Computed values

## BiY$_4$Te$_2$Se (space group P2/m)
r2SCAN+rVV10 results
remark: metallic, and in good metals electrons carry most of the heat
bulk over shear modulus: 1.89
longitudinal sound speed: 4.20 km/s
transverse sound speed: 2.34 km/s
mean sound speed: 2.61 km/s
Debye temperature: 255 K
minimum lattice thermal conductivity: 0.53 W/(m K)

## Bi$_2$YK$_3$Te$_6$ (space group C2/m)
r2SCAN+rVV10 results
hole mass (along a): 0.67 m_e
hole mass (along b): 0.70 m_e
hole mass (normal to the ab plane): 13 m_e

## Bi7ScTi6O24 (space group P1)
r2SCAN shifted to the HSE06 gap results
refractive index at 589 nm (at 9° from b): 2.40
refractive index at 589 nm (nearly perpendicular to the ab plane): 2.43
refractive index at 589 nm (at 5° from a): 2.46

## La(SO4)(OH) (space group P21/c)
DFT (r2SCAN) results
nearest neighbours (H–O): 0.97 Å
nearest neighbours (S–O): 1.46 Å
nearest neighbours (La–O): 2.44 Å

## CsTeSe$_3$ (space group P2$_1$/c)
r2SCAN+rVV10 results
electrons per atom (filled shells, Se 4p): 4.4
band centre from the valence band top (filled shells, Se 4p): -3.05 eV

## C$_7$H$_8$OS$_2$ (space group Pca2$_1$)
r2SCAN+rVV10 results
field gradient Vzz (O): 13.5 ×10²¹ V/m²
field gradient's asymmetry (O): 0.53
quadrupole coupling size (O): 8.33 MHz
highest NQR line (O): 2.38 MHz

## Rb2Ag2ThTe4 (space group C2/m)
r2SCAN+rVV10 results
formation energy: -1.06 eV/atom

## InZnNaCl$_6$ (space group P$\bar{3}$1c)
r2SCAN+rVV10 results
band centre from the valence band top (filled shells, Cl 3p): -1.30 eV

## Au$_5$MgCa$_4$ (space group P4/mmm)
DFT (r2SCAN) results
states at the Fermi level: 0.60 per eV per atom

## AuSrBaGe$_3$ (space group Fmmm)
DFT (r2SCAN) results
plasma frequency: 1.87 eV
rms Fermi velocity: 5.13 ×10⁵ m/s
resistivity times mean free path: 77.2 ×10⁻¹⁶ Ω m²
lowest plasma frequency: 1.28 eV
highest plasma frequency: 2.16 eV
resistivity times mean free path along best axis: 56.8 ×10⁻¹⁶ Ω m²

## V2RhIr (space group Cmmm)
DFT (r2SCAN) results
plasma frequency: 4.70 eV
rms Fermi velocity: 3.72 ×10⁵ m/s
resistivity times mean free path: 9.67 ×10⁻¹⁶ Ω m²
lowest plasma frequency: 3.63 eV
highest plasma frequency: 5.61 eV
resistivity times mean free path along best axis: 6.28 ×10⁻¹⁶ Ω m²

## AlY$_6$S$_4$ (space group Cmcm)
DFT (r2SCAN) results
unscreened plasma energy of free electrons: 2.31 eV
least unscreened plasma energy over polarisations: 1.71 eV
lowest plasmon: 15.11 eV
plasmonic quality −ε1/ε2 at 633 nm: 0.52
sunlight absorbed by an opaque piece: 45 %
daylight through a 10 nm film: 46 %